Computed values

clean RuAl(110), Zr atom (bonded to 4 Cl, and to Ru of the surface) of intact adsorbed ZrCl4, 1.00 nm⁻² coverage
functional: r2SCAN+rVV10
shortest Zr–Cl bond: 2.52 angstrom
longest Zr–Cl bond: 2.65 angstrom
adsorbate–surface Zr–Ru bond length: 2.31 angstrom
height h above the top non-H atom of the adsorbate-free slab: 2.1 angstrom

α-cristobalite SiO2(101) with 2.4 OSiMe3 and 2.4 OH per nm², Zr atom (bonded to 4 Cl, and to O of the surface) of intact adsorbed ZrCl4, coverage 0.61 per nm²
functional: r2SCAN+rVV10
remark: one of several forms of this termination
shortest Zr–Cl bond: 2.32 angstrom
longest Zr–Cl bond: 2.42 angstrom
adsorbate–surface Zr–O bond length: 2.31 angstrom
height h above the top non-H atom of the adsorbate-free slab: -1.3 angstrom